Computed values

Compound, Space group, Case, Theory, Result
LiAgAu2Cl8, P-1, -, PBE+D3(BJ), heat of formation -0.67 eV atom⁻¹
LaPbAlTiO6, P42/mmc, -, HSE06 hybrid DFT, theoretical band gap Eg 3.42 eV
MoSi3C4, P3m1, -, GFN1-xTB (tight binding), bulk modulus 164 GPa
ZrSnPb2O6, P4/mmm, -, SevenNet-l3i5 (machine-learned potential), bulk modulus 150 GPa
Te2SnO6, P2_1/c, -, MACE-MPA-0 (machine-learned potential), isotropic shear modulus μ (Hill approximation) 13.38 GPa; E_Hill 33.38 GPa; Poisson's ratio (Hill) 0.247; longitudinal sound velocity vl (polycrystalline) 2.940 km s⁻¹; transverse elastic wave velocity in the polycrystal 1.704 km s⁻¹; elastic-constant Debye temperature TD 211.7 K
ordered Zr0.5Ti0.5Si0.5Ge0.5, Pm, uniaxial strain ∥ [010]: -1.6%, SevenNet-l3i5 (machine-learned potential), E_strain 1.569 meV per atom; uniaxial normal stress (compression negative) -1.831 GPa
K3ClI2, P-3m1, (11-20) in-plane biaxial strain of -1.2%, r2SCAN meta-GGA, εs 5.0
B3NP2, Imm2, (100) in-plane biaxial strain of +3%, PET-OMAD-S (machine-learned potential), atomic volume 10.0 Å³/atom